First-principles data

When a (101) film of Sc3CuAl2 (about 12 Å thick ({310} on the underlying cubic axes)) is calculated with DFT-PBEsol, the electronic density of states near the Fermi level (within about 0.2 eV) is 0.692 states/eV per atom.